First-principles data

formula & symmetry & system & functional & remark & result \\
\hline
Pt2ZnSi2 & C2/m & - & HISS & without LO-TO splitting & top optical phonon 465 cm-1 \\
Ga8Si3GeO4 & C2 & +3% biaxial strain in the (100) plane, other dimensions held & DFT (r2SCAN) & - & density of states within about 0.4 eV of the Fermi level 0.099 states/eV per atom; energy relative to the unstrained cell 19.61 meV/atom; mean in-plane stress, positive in tension 5.957 GPa \\
rhombohedral La$_{2}$Ni$_{3}$Pt & R$\bar{3}$m, No. 166 & - & HISS & without LO-TO splitting & top optical phonon 220 cm-1 \\
tetragonal GaMgPt & I4mm, No. 107 & - & hybrid DFT (HSE06) & - & calculated band gap 0.00 eV \\